First-principles data

coesite (silicon dioxide) in C2/c, No. 15, self-trapped hole (STH)
functional: r2SCAN meta-GGA
trapping energy: 0.60 eV
level above valence band: 1.96 eV
distortion energy: 1.36 eV

Cd8Te7Se in F-43m, self-trapped hole
functional: r2SCAN+rVV10
remark: no self-trapped carrier was found
trapping energy: 0.00 eV

Zn3BeTe4 in I-42m, No. 121, self-trapped hole (STH)
functional: r2SCAN+rVV10
remark: no self-trapped carrier was found
trapping energy: 0.00 eV

BiInTeS2 in P21/m, No. 11, self-trapped hole (STH)
functional: r2SCAN+rVV10
trapping energy: 0.03 eV
level above valence band: 0.68 eV
distortion energy: 0.65 eV